Calculations on ZnN6 (C2) (+2% uniaxial strain along [100]) with r2SCAN+rVV10 yield a calculated direct gap Eg,dir of 3.812 eV.
Calculations on Y3InO (Pm-3m) with PBEsol yield a lowest Γ-point phonon frequency excluding acoustic modes (imaginary reported as negative) of 114.5 1/cm, an electron-phonon coupling strength λ of 0.318 and an average distance an electron travels between collisions at 300 K of 7.188 nm.
With r²SCAN, we obtain for LiSnAs (R-3m) ((10-10) biaxial strain, ε∥ = -3%, ε⊥ = 0) a lowest Γ-point phonon frequency excluding acoustic modes (imaginary reported as negative) of 67.34 1/cm.
With HSE06, we obtain for HfTa₂N (P4/nmm) (remark: without LO-TO splitting) a highest Γ-point phonon frequency of 577 1/cm.
With r²SCAN, we obtain for Ca2Os2Ge2C (C2/m) (+1.2% shear strain between [010] and [001]) (remark: without LO-TO splitting) a highest Γ-point phonon frequency of 935 1/cm.
Calculations on half-Heusler ScPtSb (F-43m) (-3% biaxial strain in the (110) plane, other dimensions held) with r²SCAN yield a nearest-neighbor distance averaged over all atoms of 2.679 Å, a shortest Sc–neighbor distance in the first coordination shell of 2.678 Å and a longest Sc–neighbour distance in the first coordination sphere of 2.718 Å.
With r²SCAN, we obtain for Rh₃Pt₃Au₂Zn₄ (I4/mmm) (ε_[001] = -1.6%, uniaxial) (remark: without LO-TO splitting) a highest Γ-point phonon frequency of 240 1/cm.
With SevenNet-l3i5+D3(BJ) (machine-learned potential), we obtain for Na₂AgF₃ (Immm) a lowest Γ-point phonon frequency excluding acoustic modes (imaginary reported as negative) of 76.20 1/cm.
With r²SCAN, we obtain for MgCd₃Zn₂Se₆ (P3m1) ((11-20) biaxial strain, ε∥ = +2.4%, ε⊥ = 0) a lowest Γ-point phonon frequency excluding acoustic modes (imaginary reported as negative) of 24.72 1/cm.
Calculations on Cu₂CdSnSSe₃ (Cm) with r²SCAN yield an a of 8.171 Å, a b of 8.183 Å, a c of 6.965 Å, a density of 5.501 g/cm^3, a nearest-neighbor distance averaged over all atoms of 2.396 Å and a conventional unit cell angle β of 125.6 °.
With PBEsol, we obtain for Zr₂W (C2/m) a N(E) within ~0.2 eV of EF of 1.254 states/eV per atom.
Calculations on Ca₂MgO₃ (P-3m1) with r²SCAN yield an average volume per atom of 12 Å3/atom.
With PBEsol, we obtain for Ga₅P₄As (I-4m2) an elastic tensor component C13 of 57.77 GPa, an elastic tensor component C33 of 129.1 GPa, an elastic tensor component C44 of 64.34 GPa, a Poisson's ratio (Hill) of 0.242, an estimated Vickers hardness (empirical correlation) of 7.691 GPa and a speed of sound (longitudinal, polycrystalline) of 5.820 km/s.
With r²SCAN, we obtain for KLiNb₂O₆ (R3m) a density of 4.270 g/cm^3, a nearest-neighbor distance averaged over all atoms of 1.978 Å, an a of 5.604 Å, a c of 14.06 Å and an avg. NN distance at the Li site (3 neighbors) of 2.035 Å.
Calculations on V₂MoFe (Fm-3m) with MACE-MPA-0 (machine-learned potential) (remark: without LO-TO splitting) yield a highest Γ-point phonon frequency of 256 1/cm.
Calculations on Pb₄Hg₂Se₅Te (P-3m1) with PBEsol yield a lowest Γ-point phonon frequency excluding acoustic modes (imaginary reported as negative) of 11.15 1/cm.